Relaxed structures from a DFT study of atomic H adsorbed on Si-terminated tetragonal WSi2(112) precovered with 4.0 N(CH3)2 per nm²

They can include metastable forms and reference structures, such as a clean host or a free molecule. Learned potentials proposed many of the starting structures, and made any amorphous part.

A slab (C10H31N5Si60W24), relaxed in rev-vdW-DF2 with the first 48 atoms held:
130
Lattice="12.8777 0 0 -3.2607 9.6582 0 0 0 25" pbc="T T F"
Si 3.079 3.092 6
Si 9.518 3.092 6
Si -0.154 6.311 6
Si 6.285 6.311 6
Si 3.051 9.531 6
Si 9.49 9.531 6
Si 5.51 2.3 6.67
Si 11.949 2.3 6.67
Si 2.276 5.519 6.67
Si 8.715 5.519 6.67
Si -0.957 8.739 6.67
Si 5.482 8.739 6.67
W 1.479 1.485 7.322
W 7.918 1.485 7.322
W 4.685 4.705 7.322
W 11.124 4.705 7.322
W 1.451 7.924 7.322
W 7.89 7.924 7.322
Si 3.887 0.671 7.973
Si 10.326 0.671 7.973
Si 0.654 3.89 7.973
Si 7.093 3.89 7.973
Si 3.86 7.109 7.973
Si 10.299 7.109 7.973
Si 3.085 3.098 8.643
Si 9.524 3.098 8.643
Si -0.148 6.317 8.643
Si 6.29 6.317 8.643
Si 3.057 9.537 8.643
Si 9.496 9.537 8.643
W 5.493 2.283 9.294
W 11.932 2.283 9.294
W 2.26 5.503 9.294
W 8.699 5.503 9.294
W -0.973 8.722 9.294
W 5.465 8.722 9.294
Si 1.462 1.468 9.946
Si 7.901 1.468 9.946
Si 4.668 4.688 9.946
Si 11.107 4.688 9.946
Si 1.435 7.907 9.946
Si 7.874 7.907 9.946
Si 3.893 0.676 10.616
Si 10.332 0.676 10.616
Si 0.66 3.896 10.616
Si 7.099 3.896 10.616
Si 3.866 7.115 10.616
Si 10.304 7.115 10.616
W 3.053 9.538 11.248
W 3.085 3.099 11.259
W 9.525 3.099 11.268
W -0.149 6.313 11.258
W 6.288 6.318 11.253
W 9.494 9.535 11.264
Si 5.51 2.305 11.877
Si 11.941 2.304 11.898
Si 2.284 5.513 11.884
Si 8.71 5.531 11.892
Si -0.966 8.738 11.883
Si 5.49 8.739 11.883
Si 1.462 1.459 12.766
Si 7.887 1.471 12.785
Si 4.654 4.681 12.79
Si 11.115 4.679 12.784
Si 1.426 7.897 12.76
Si 7.859 7.891 12.812
W 3.9 0.682 13.133
W 7.106 3.913 13.135
W 3.88 7.148 13.141
W 10.331 0.682 13.153
W 0.688 3.909 13.152
W 10.331 7.133 13.165
Si 2.981 9.519 13.837
Si 3.045 3.03 13.879
Si 9.501 3.044 13.876
Si -0.167 6.255 13.859
Si 6.233 6.263 13.863
Si 9.458 9.478 13.864
Si -0.705 2.195 14.533
Si 5.545 2.345 14.479
Si 8.846 5.496 14.509
Si 2.337 5.635 14.498
Si -0.775 8.701 14.517
Si 5.421 8.882 14.515
H 5.517 2.266 15.996
N 2.473 5.439 16.23
N 8.614 5.535 16.247
H 4.524 5.942 16.249
N 5.232 9.025 16.239
N 12.118 2.202 16.284
H 8.873 7.63 16.309
N -0.68 8.621 16.251
H 10.24 0.523 16.392
H 3.709 0.737 16.364
H 11.043 4.023 16.36
H 3.364 8.043 16.378
H 0.443 0.485 16.527
H 8.114 3.495 16.465
H 0.511 4.749 16.498
H -1.725 6.799 16.45
H 4.157 4.291 16.833
C 3.8 5.343 16.821
C 7.912 4.466 16.939
H 6.812 4.622 16.93
C 8.357 6.832 16.863
H 7.271 7.067 16.861
C 9.395 0.195 17.014
C 11.364 3.201 17.019
H 1.766 3.581 16.985
C 1.498 4.659 16.966
C 4.029 8.681 16.977
C 0.108 9.576 17.012
C -0.098 1.23 17.131
C -1.16 7.516 17.062
H 3.474 9.598 17.261
H 8.873 1.097 17.394
H 10.453 2.766 17.478
H -0.311 6.985 17.536
H 0.998 9.09 17.457
H 2.771 0.348 17.839
H 12.061 0.694 17.783
H 0.642 1.723 17.793
H -0.909 3.634 17.837
H 3.786 5.708 17.864
H 8.709 6.841 17.911
H -1.822 7.88 17.871
H 4.282 8.14 17.909
H 6.525 9.302 17.892
H 8.242 4.419 17.993
H 1.433 5.015 18.011

A slab (C10H31N5Si60W24), relaxed in rev-vdW-DF2 with the first 48 atoms held:
130
Lattice="12.8777 0 0 -3.2607 9.6582 0 0 0 25" pbc="T T F"
Si 3.079 3.092 6
Si 9.518 3.092 6
Si -0.154 6.311 6
Si 6.285 6.311 6
Si 3.051 9.531 6
Si 9.49 9.531 6
Si 5.51 2.3 6.67
Si 11.949 2.3 6.67
Si 2.276 5.519 6.67
Si 8.715 5.519 6.67
Si -0.957 8.739 6.67
Si 5.482 8.739 6.67
W 1.479 1.485 7.322
W 7.918 1.485 7.322
W 4.685 4.705 7.322
W 11.124 4.705 7.322
W 1.451 7.924 7.322
W 7.89 7.924 7.322
Si 3.887 0.671 7.973
Si 10.326 0.671 7.973
Si 0.654 3.89 7.973
Si 7.093 3.89 7.973
Si 3.86 7.109 7.973
Si 10.299 7.109 7.973
Si 3.085 3.098 8.643
Si 9.524 3.098 8.643
Si -0.148 6.317 8.643
Si 6.29 6.317 8.643
Si 3.057 9.537 8.643
Si 9.496 9.537 8.643
W 5.493 2.283 9.294
W 11.932 2.283 9.294
W 2.26 5.503 9.294
W 8.699 5.503 9.294
W -0.973 8.722 9.294
W 5.465 8.722 9.294
Si 1.462 1.468 9.946
Si 7.901 1.468 9.946
Si 4.668 4.688 9.946
Si 11.107 4.688 9.946
Si 1.435 7.907 9.946
Si 7.874 7.907 9.946
Si 3.893 0.676 10.616
Si 10.332 0.676 10.616
Si 0.66 3.896 10.616
Si 7.099 3.896 10.616
Si 3.866 7.115 10.616
Si 10.304 7.115 10.616
W 3.083 3.097 11.258
W 9.522 3.092 11.262
W -0.144 6.318 11.255
W 6.293 6.322 11.262
W 3.055 9.538 11.257
W 9.492 9.535 11.258
Si 5.509 2.304 11.884
Si 11.949 2.295 11.886
Si 2.281 5.518 11.878
Si 8.71 5.524 11.892
Si -0.966 8.749 11.896
Si 5.477 8.75 11.896
Si 1.445 7.903 12.749
Si 1.454 1.446 12.797
Si 7.895 1.448 12.798
Si 4.662 4.678 12.791
Si 11.104 4.67 12.762
Si 7.884 7.9 12.768
W 0.671 3.907 13.136
W 7.107 3.905 13.147
W 3.876 7.127 13.135
W 10.326 7.118 13.137
W 3.913 0.7 13.15
W 10.357 0.696 13.168
Si -0.164 6.236 13.847
Si 3.033 3.036 13.869
Si 9.492 3.036 13.862
Si 6.279 6.256 13.864
Si 9.479 9.442 13.877
Si 3.023 9.464 13.873
Si -0.769 2.28 14.52
Si 5.629 2.303 14.504
Si 8.983 5.404 14.518
Si 2.428 5.458 14.476
Si -0.641 8.585 14.509
Si 5.668 8.664 14.517
H 2.359 5.428 15.994
N 5.482 2.408 16.231
H 8.421 7.507 16.238
H 8.69 1.124 16.296
N -0.711 2.276 16.258
H 0.581 3.935 16.304
H 6.499 4.248 16.331
N 8.941 5.462 16.263
N -0.681 8.508 16.261
N 5.417 8.671 16.252
H 1.721 0.77 16.379
H 4.384 0.618 16.458
H 10.981 0.555 16.521
H 5.102 6.594 16.467
H 9.397 3.435 16.583
H 0.277 6.656 16.599
C 8.291 0.275 16.87
H 7.188 0.383 16.9
C 5.817 3.632 16.935
H -1.488 6.619 16.889
C 4.808 7.543 16.938
H 3.699 7.599 16.921
C -1.511 9.485 16.946
C 4.615 1.542 17.006
C 0.073 3.251 16.998
C 8.534 6.676 16.951
C -0.575 7.243 16.975
C 11.459 1.346 17.116
H -2.554 9.128 17.056
H 3.659 2.05 17.247
H 4.905 4.227 17.154
C 9.238 4.361 17.154
H 7.563 6.533 17.466
H 0.84 2.751 17.622
H 10.678 1.861 17.709
H -0.568 3.849 17.674
H 10.157 4.559 17.74
H 9.277 6.974 17.715
H 12.153 0.874 17.836
H 8.67 0.334 17.907
H 6.303 3.399 17.901
H 8.416 4.189 17.875
H 2.148 0.037 17.956
H 5.099 1.271 17.965
H -0.39 7.441 18.046
H 5.133 7.523 17.994

A slab (C10H31N5Si60W24), relaxed in rev-vdW-DF2 with the first 48 atoms held:
130
Lattice="12.8777 0 0 -3.2607 9.6582 0 0 0 25" pbc="T T F"
Si 3.079 3.092 6
Si 9.518 3.092 6
Si -0.154 6.311 6
Si 6.285 6.311 6
Si 3.051 9.531 6
Si 9.49 9.531 6
Si 5.51 2.3 6.67
Si 11.949 2.3 6.67
Si 2.276 5.519 6.67
Si 8.715 5.519 6.67
Si -0.957 8.739 6.67
Si 5.482 8.739 6.67
W 1.479 1.485 7.322
W 7.918 1.485 7.322
W 4.685 4.705 7.322
W 11.124 4.705 7.322
W 1.451 7.924 7.322
W 7.89 7.924 7.322
Si 3.887 0.671 7.973
Si 10.326 0.671 7.973
Si 0.654 3.89 7.973
Si 7.093 3.89 7.973
Si 3.86 7.109 7.973
Si 10.299 7.109 7.973
Si 3.085 3.098 8.643
Si 9.524 3.098 8.643
Si -0.148 6.317 8.643
Si 6.29 6.317 8.643
Si 3.057 9.537 8.643
Si 9.496 9.537 8.643
W 5.493 2.283 9.294
W 11.932 2.283 9.294
W 2.26 5.503 9.294
W 8.699 5.503 9.294
W -0.973 8.722 9.294
W 5.465 8.722 9.294
Si 1.462 1.468 9.946
Si 7.901 1.468 9.946
Si 4.668 4.688 9.946
Si 11.107 4.688 9.946
Si 1.435 7.907 9.946
Si 7.874 7.907 9.946
Si 3.893 0.676 10.616
Si 10.332 0.676 10.616
Si 0.66 3.896 10.616
Si 7.099 3.896 10.616
Si 3.866 7.115 10.616
Si 10.304 7.115 10.616
W 6.283 6.316 11.246
W 3.089 3.079 11.274
W 9.522 3.09 11.255
W -0.148 6.323 11.27
W 3.039 9.536 11.261
W 9.494 9.535 11.273
Si 5.516 2.287 11.883
Si 11.942 2.309 11.887
Si 2.27 5.521 11.877
Si 8.725 5.521 11.876
Si -0.966 8.747 11.897
Si 5.49 8.741 11.867
Si 1.464 1.461 12.787
Si 7.881 1.47 12.788
Si 4.668 4.682 12.757
Si 11.087 4.666 12.822
Si 1.442 7.894 12.777
Si 7.866 7.901 12.784
W 7.119 3.927 13.137
W 10.306 7.12 13.147
W 3.912 0.695 13.236
W 10.347 0.697 13.164
W 0.688 3.912 13.167
W 3.883 7.128 13.161
Si 6.24 6.282 13.835
Si 3.075 3.074 13.863
Si 9.475 3.062 13.867
Si -0.179 6.239 13.859
Si 3.025 9.515 13.869
Si 9.494 9.493 13.875
Si 5.473 8.832 14.337
Si -0.763 2.259 14.517
Si 5.534 2.492 14.508
Si 2.454 5.481 14.522
Si 8.67 5.661 14.513
Si -0.742 8.548 14.53
H 3.643 0.477 14.941
N 5.702 2.302 16.24
H 7.802 2.513 16.157
N 8.472 5.791 16.237
N 11.863 2.296 16.254
H -0.914 4.405 16.287
N 2.529 5.448 16.259
N -0.842 8.527 16.278
H 1.44 0.745 16.352
H 6.639 4.741 16.368
H 10.19 6.988 16.416
H 3.752 7.158 16.363
H 11.508 0.228 16.5
H 1.397 3.68 16.475
H 0.277 6.758 16.528
H 3.672 1.97 16.67
H 7.241 0.942 16.801
C 7.029 2.033 16.776
C 11.511 3.578 16.854
H 10.411 3.733 16.853
C 11.239 1.189 16.961
H 10.13 1.265 16.953
C 7.297 5.373 16.979
C 3.34 6.381 17.022
C 9.362 6.612 17.033
C -1.498 9.589 17.019
H 4.744 0.609 17.104
C 4.663 1.717 17.063
C 1.944 4.41 17.088
C -0.171 7.565 17.127
H 6.719 6.257 17.319
H 4.182 5.859 17.517
H 8.82 7.482 17.456
H -2.397 9.21 17.544
H 2.731 3.877 17.655
H 0.647 8.044 17.704
H 2.434 0.36 17.787
H 7.114 2.42 17.807
H 1.241 4.843 17.826
H 2.738 6.872 17.811
H -1.012 3.628 17.9
H 7.588 4.801 17.881
H 9.776 6.036 17.884
H -0.868 7.112 17.859
H 11.573 1.179 18.015
H 4.737 2.101 18.098

A slab (C10H31N5Si60W24), relaxed in rev-vdW-DF2 with the first 48 atoms held:
130
Lattice="12.8777 0 0 -3.2607 9.6582 0 0 0 25" pbc="T T F"
Si 3.079 3.092 6
Si 9.518 3.092 6
Si -0.154 6.311 6
Si 6.285 6.311 6
Si 3.051 9.531 6
Si 9.49 9.531 6
Si 5.51 2.3 6.67
Si 11.949 2.3 6.67
Si 2.276 5.519 6.67
Si 8.715 5.519 6.67
Si -0.957 8.739 6.67
Si 5.482 8.739 6.67
W 1.479 1.485 7.322
W 7.918 1.485 7.322
W 4.685 4.705 7.322
W 11.124 4.705 7.322
W 1.451 7.924 7.322
W 7.89 7.924 7.322
Si 3.887 0.671 7.973
Si 10.326 0.671 7.973
Si 0.654 3.89 7.973
Si 7.093 3.89 7.973
Si 3.86 7.109 7.973
Si 10.299 7.109 7.973
Si 3.085 3.098 8.643
Si 9.524 3.098 8.643
Si -0.148 6.317 8.643
Si 6.29 6.317 8.643
Si 3.057 9.537 8.643
Si 9.496 9.537 8.643
W 5.493 2.283 9.294
W 11.932 2.283 9.294
W 2.26 5.503 9.294
W 8.699 5.503 9.294
W -0.973 8.722 9.294
W 5.465 8.722 9.294
Si 1.462 1.468 9.946
Si 7.901 1.468 9.946
Si 4.668 4.688 9.946
Si 11.107 4.688 9.946
Si 1.435 7.907 9.946
Si 7.874 7.907 9.946
Si 3.893 0.676 10.616
Si 10.332 0.676 10.616
Si 0.66 3.896 10.616
Si 7.099 3.896 10.616
Si 3.866 7.115 10.616
Si 10.304 7.115 10.616
W 6.29 6.315 11.247
W 3.083 3.097 11.263
W 9.52 3.092 11.253
W -0.165 6.32 11.276
W 3.055 9.533 11.258
W 9.493 9.522 11.284
Si 5.516 2.296 11.879
Si 11.938 2.317 11.892
Si 2.27 5.52 11.878
Si 8.737 5.51 11.885
Si -0.976 8.745 11.905
Si 5.488 8.74 11.869
Si 1.447 7.906 12.736
Si 1.47 1.455 12.799
Si 7.88 1.471 12.781
Si 4.66 4.67 12.761
Si 11.095 4.656 12.812
Si 7.862 7.912 12.776
W 3.922 0.696 13.15
W 7.114 3.924 13.136
W 10.344 0.698 13.161
W 0.689 3.92 13.168
W 3.879 7.13 13.162
W 10.309 7.112 13.227
Si 6.219 6.297 13.818
Si 3.068 3.03 13.869
Si 9.481 3.067 13.865
Si -0.142 6.264 13.857
Si 2.99 9.498 13.878
Si 9.5 9.502 13.894
Si 5.45 8.854 14.337
Si -0.708 2.223 14.521
Si 5.566 2.417 14.492
Si 2.476 5.458 14.519
Si 8.566 5.729 14.523
Si -0.59 8.583 14.547
H 10.287 6.576 14.896
N 5.717 2.232 16.227
H 7.786 2.659 16.219
H 1.525 0.778 16.338
N 11.89 2.303 16.252
H -0.839 4.408 16.265
H 6.532 4.798 16.271
N 2.56 5.395 16.255
N 8.371 5.858 16.254
N -0.702 8.594 16.293
H 1.474 3.594 16.448
H 3.733 7.138 16.384
H 11.503 0.245 16.521
H 3.729 1.646 16.539
H 0.439 6.843 16.567
H 10.075 7.048 16.623
H 7.369 1.019 16.796
C 7.048 2.083 16.797
C 11.55 3.598 16.826
H 10.453 3.78 16.793
H 10.135 1.306 16.943
C 7.152 5.429 16.923
H 4.929 0.414 17.006
C 11.242 1.215 16.967
C 4.72 1.505 16.987
C 3.339 6.343 17.033
C -1.459 9.605 17.006
C 2.027 4.315 17.068
C 9.2 6.645 17.147
H 6.553 6.308 17.235
C -0.122 7.584 17.156
H -2.396 9.192 17.429
H 4.191 5.838 17.528
H 2.846 3.78 17.586
H 8.625 7.498 17.562
H -0.891 7.049 17.75
H 2.387 0.361 17.848
H 7.061 2.44 17.843
H 1.34 4.705 17.843
H 7.394 4.848 17.832
H 2.719 6.808 17.823
H -1.004 3.652 17.882
H 0.584 8.045 17.876
H 11.564 1.213 18.024
H 4.695 1.87 18.03
H 9.549 6.033 18.002
